Computed values

Crystal & Symmetry & Case & Theory & Remark & Result \\
\hline
Cu$_{3}$SbTe$_{4}$ & #31 & (110)-oriented surface, slab thickness = 11.1 Å & r²SCAN+D3(BJ)-ATM & - & electron work function 5.15 eV \\
HfVMo$_{14}$ & #65 & $\mathrm{Vac_{Mo}}^{×}$ defect (site 2 of 6), supercell size: 32 atoms, reference: pure elements & mBEEF & doubtful: it includes the strain energy of another functional's geometry & formation energy 3.83 eV \\
Y$_{2}$CoS & #11 & - & DFT-r2SCAN & - & volume 21.3 Å³ per atom \\
KNaTl$_{2}$O$_{2}$ & #8 & (010)-oriented surface, slab thickness = 7.1 Å & DFT-r2SCAN & - & ionisation energy 3.96 eV \\